DFT results

SrCaZnSb₂ [Cmc2₁], electron transport / HSE06 + SOC / S (600 K, doping 1e+18 cm⁻³) -390 uV/K / S (600 K, doping 1e+19 cm⁻³) -269 uV/K / S (600 K, doping 1e+20 cm⁻³) -104 uV/K